Simulation summary

With r2SCAN, we obtain for Co1 Ni1 Pt4 (No. 129) (strained +1.5% in shear between [110] and [001]) a calculated electronic band gap of 0.00 eV.
With PBEsol, we obtain for Zr6C (P-31m) a calculated electronic band gap of 0.00 eV.
Calculations on LaNa3S3 (R-3) with r²SCANh yield a calculated electronic band gap of 4.25 eV.
Calculations on Cr1 N6 Ti5 (No. 12) with HSEsol (remark: not the ground state) yield a calculated electronic band gap of 0.00 eV.
Calculations on Ba2Ag4InPb3 (P-4m2) with r²SCAN+rVV10+SOC yield a calculated electronic band gap of 0.00 eV.
With SCAN0, we obtain for Ba3 Hf1 Mn2 O9 (No. 156) a calculated electronic band gap of 3.87 eV.
Calculations on Ag4Sn (C2/m) with r²SCAN+SOC yield a calculated electronic band gap of 0.00 eV.
With LDA, we obtain for Cu1 In2 Ni2 Sn1 (No. 187) a calculated electronic band gap of 0.00 eV.
Calculations on Nb1 O10 Ta3 (No. 8) ((001)-plane biaxial strain: -0.8%) with GW (G0W0 from r²SCAN) yield a calculated electronic band gap of 3.50 eV.
With DD-PBE0, we obtain for Cl2 Cs1 I1 Li2 (No. 121) a calculated electronic band gap of 7.13 eV.
With PBEsol, we obtain for N2 Rb1 V1 (No. 227) (keeping the CsVN2 lattice) a calculated electronic band gap of 0.53 eV.
Calculations on Na1 O4 Ti2 (No. 227) with WC yield a calculated electronic band gap of 0.00 eV.